First-principles data

B substituting for Si at the (110) twin boundary in MnP-type NiSi, one solute atom per 0.68 nm² by PBEsol (remark: not checked against measurements) => segregation energy from a substitutional site in bulk NiSi (negative if bound) (most stable site) -0.40 eV
non-crystalline In-Ga oxide of metal composition In:Ga = 3:1, In atom (neighbours O at 2.17, 2.20, 2.24, 2.26, 2.27 and 2.33 Å; nearest metal Ga at 2.94 Å; 1.98 Å from the defect) at an O vacancy (charge +2; the missing O was bonded to 4 In; nearest metals In at 2.0 Å, In at 2.2 Å, In at 2.3 Å, In at 3.0 Å and Ga at 3.2 Å) by r2SCAN (remark: not checked against measurements; a learned potential made the glass; without the cell's charged background, about 0.2 eV higher per unit of positive charge; with the core hole its sign may differ) => initial-state In 1s binding-energy shift (relative to its element's mean in the defect-free film) 0.92 eV, initial-state In 1s binding-energy shift (relative to the same atom without the defect) 0.78 eV
threefold-coordinated Si with two O and one Si neighbours and an unpaired dangling bond, near the SiO$_2$/Si(110) interface, 1.4 Å into the amorphous SiO2 from interface 1, total charge 0, reaction: Si-H + H′2 → Si-H′ + HH′ by RPBE (remark: one path at one site in one model; the same calculation in HSE06 missed its lab check) => forward barrier 1.81 eV, reverse barrier 2.41 eV, reaction energy (final less initial state) -0.60 eV
GeHF$_2$⁻(g) → GeHF⁻(g) + F(g) by ωB97M-V//ωB97X-D3(BJ) (remark: not checked against measurements) => dissociation energy at 0 K 5.53 eV